First-principles data

1. MgIn2Te4 (I-4), gap: G0W0, wavelength: 248, period: 100, width: 30, height: 150: Meep, on r2SCAN+rVV10 with the gap of G0W0 from r2SCAN wire grid polarizer contrast ratio at 248 nm 49.1 dB, wire grid polarizer transmission (248 nm) 40 %
2. TlBiO2 (P2/c): Meep, on r2SCAN with the gap of HSE06 wire grid polarizer contrast ratio at 248 nm 43.0 dB, wire grid polarizer transmission (248 nm) 43 %
3. KTaN2 (I-42d), gap: G0W0, wavelength: 248, period: 100, width: 30, height: 150: Meep, on r2SCAN with the gap of G0W0 from r2SCAN wire grid polarizer contrast ratio at 248 nm 50.9 dB, wire grid polarizer transmission (248 nm) 42 %
4. Ba2LaGaSe5 (Ima2), gap: HSE06, wavelength: 248, period: 100, width: 30, height: 150: Meep, on r2SCAN with the gap of HSE06 wire grid polarizer contrast ratio at 248 nm 40.8 dB, wire grid polarizer transmission (248 nm) 39 %